Simulation summary

According to PBEsol, osmium at the ruthenium position in CaO₄Ru (#141) (1-in-8 replacement) has a calculated largest spacing between adjacent energy levels near the Fermi level of 0.262 eV and a calculated gap between the highest occupied and lowest unoccupied levels of 0.262 eV.